According to PET-OMat-S (machine-learned potential), K2NaI3 (Immm) has a bulk modulus B0 of 11 GPa.

According to PET-OMat-S (machine-learned potential), a (0 0 1) slab of thallium nickelate (Pnma) (7.8 Å slab) has a surface energy σ of 0.87 J m-2.

According to MACE-MPA-0 (machine-learned potential), Ti4Fe (I4/m) has a polycrystalline shear modulus in the Voigt-Reuss-Hill approximation of 35.65 GPa, a Hill-averaged Young's modulus of 98.13 GPa, a stiffness matrix element C11 of 200.6 GPa, a stiffness matrix element C12 of 105.2 GPa, a stiffness matrix element C13 of 93.22 GPa and a stiffness matrix element C33 of 204.8 GPa.

According to GGA-PBEsol, Al substituting for Sn (site 2 of 3) in Sn3SbBi3 (P-1) (16.7% Al) has an electronic DOS in a window of about ±0.4 eV centered on the Fermi energy of 0.530 states/eV per atom.

According to r²SCAN, a neutral titanium-site vacancy in Hf₂Ti₃Rh (R3̄m) (simulation box of 24 atoms) has an electronic DOS in a window of about ±0.4 eV centered on the Fermi energy of 1.187 states/eV per atom.

At the GGA-PBEsol level, a (0 1 0) slab of CoNiCu₄ (Cm) (6.1 Å slab) shows an electronic DOS in a window of about ±0.2 eV centered on the Fermi energy of 0.894 states/eV per atom, a spin polarization near EF of -57.52 % and a largest atomic spin magnetic moment of 1.785 μ_B.

At the vdW-DF-cx level, a (1 0 0) slab of CaAg₄Zn₂ (I4/mmm) (10.4 Å slab) shows an E_vac − EF of 3.68 eV.

At the BLYP level, TiCo2Ni3Al4 (P4mm) shows an electronic DOS in a window of about ±0.4 eV centered on the Fermi energy of 0.705 states/eV per atom.

According to GGA-PBEsol, Mg₄AlSn (P4/mmm) has a mean atomic volume of 24.8 A^3/atom.

According to mBEEF, a (0 1 0) slab of Sr₂GeNAs (P2₁/m) (5.9 Å slab) has a CBM depth below vacuum of 2.59 eV.

According to LDA, a (010)-oriented slab of NbMo₄ (slab thickness ca. 9 Å, Miller indices {110} in the underlying cubic lattice, W substitution at the outermost Mo positions) has an electronic DOS in a window of about ±0.2 eV centered on the Fermi energy of 0.768 states/eV per atom.

At the LDA level, a (0 0 1) slab of scheelite-type lithium scandium tetrafluoride (12.5 Å slab) shows a computed lowest direct band-gap energy E_dir of 5.965 eV.

According to WC, a (100)-oriented slab of NbPt₃ (around 9 angstroms thick, outermost platinum swapped out for palladium) has an electronic DOS in a window of about ±0.2 eV centered on the Fermi energy of 0.779 states/eV per atom.

According to r²SCAN+SOC, scandium at the titanium position in titanium trialuminide (C2/m) (on 1 of 9 sublattice sites) has a substitution energy E_sub of 0.40 eV.

According to r²SCAN+rVV10, Li substituting for Zn in YSc2Pd4Zn (R-3m) (1 in 4) has an electronic DOS in a window of about ±0.4 eV centered on the Fermi energy of 0.572 states/eV per atom.

According to HSE, a neutral Be vacancy (12-fold site) in Be12W (I4/mmm) (52-atom cell, W-rich) (remark: doubtful: it includes the strain energy of another functional's geometry) has a formation energy of 1.65 eV.